Calculated properties

Q: What does r2SCAN meta-GGA give for TiMn2Na2Se6 (space group C2/m)?
A: The NN Mn–Se separation is 2.51 Å, the NN Ti–Se separation is 2.53 Å and the NN Na–Se separation is 2.93 Å.

Q: What does r²SCAN+rVV10 give for UCuLiTe3 (space group P21/m)?
A: The shortest Cu–Cu bond length is 2.58 Å, the NN Cu–Te separation is 2.62 Å, the NN Li–Te separation is 2.87 Å and the NN U–Te separation is 3.05 Å.

Q: What does r2SCAN meta-GGA give for BiAl2Sr5 (space group I4/mcm)?
A: The shortest Al–Al bond length is 2.65 Å, the NN Sr–Al separation is 3.37 Å and the NN Sr–Bi separation is 3.64 Å.

Q: What does r2SCAN meta-GGA give for CsC4O2N2H3S (space group C2/m)?
A: The NN N–H separation is 1.03 Å, the NN C–H separation is 1.08 Å, the NN C–O separation is 1.26 Å, the NN C–N separation is 1.35 Å, the NN C–S separation is 1.69 Å and the NN Cs–O separation is 3.12 Å.

Q: What does r²SCAN+rVV10 give for YH2Br (space group R-3m)?
A: The NN Y–H separation is 2.17 Å and the NN Y–Br separation is 2.90 Å.

Task: estimate the r2SCAN meta-GGA result for Li2KAsS4 (space group I-42m).
Answer: NN As–S separation 2.17 Å, NN Li–S separation 2.53 Å and NN K–S separation 3.14 Å

Task: estimate the r²SCAN+rVV10 result for Sm2LaRb3Te6 (space group C2/m).
Answer: NN Sm–Te separation 3.16 Å, NN La–Te separation 3.23 Å and NN Rb–Te separation 3.59 Å

Q: What does r²SCAN+U give for CoMn5P6O24 (space group P1)?
A: The NN P–O separation is 1.49 Å, the NN Mn–O separation is 1.83 Å and the NN Co–O separation is 1.88 Å.